Computed values

DD-r²SCAN gives La on Hf's site next to a vacancy of O in monoclinic HfO2 (P21/c) (on the O site with 3 Hf neighbours at a mean 2.08 Å, net spin 1 μB at charge +2 and 0 μB at charge +1) (remark: such values missed their lab check) an effective vibrational energy ħΩ of the charge +2 state along the +2/+1 configuration coordinate of 25 meV, a Franck–Condon energy EFC in final charge state +1, from the ground-state geometry of initial charge state +2 of 1.50 eV, a Huang–Rhys factor for lattice relaxation after the charge-state change +2 → +1, evaluated in charge state +1 of 44, an effective vibrational energy ħΩ of the charge +1 state along the +2/+1 configuration coordinate of 30 meV and a full width at half maximum of the emission band at 0 K for electron capture at charge +2 of 0.56 eV.

r²SCAN gives the point defect Zn(Si) in β-Si₃N₄ (P6₃/m) (spin-polarized, total moment 1 μB at charge state -1 and 0 μB at charge state -2) (remark: such values missed their lab check) an effective vibrational energy ħΩ of the charge -1 state along the -1/-2 configuration coordinate of 59 meV, a Franck–Condon energy EFC in final charge state -2, from the ground-state geometry of initial charge state -1 of 0.73 eV, a Huang–Rhys factor for lattice relaxation after the charge-state change -1 → -2, evaluated in charge state -2 of 8.7, an effective vibrational energy ħΩ of the charge -2 state along the -1/-2 configuration coordinate of 73 meV and a full width at half maximum of the emission band at 0 K for electron capture at charge -1 of 0.62 eV.